| Compound | Space group | Case | Functional | D(E) averaged from about 0.4 eV below to about 0.4 eV above E_F [states/eV per atom] |
|---|---|---|---|---|
| Sr5Cu3 | Fmmm | silver at the copper position (site 3 of 3), substitution level 1/12 | BEEF-vdW | 0.713 |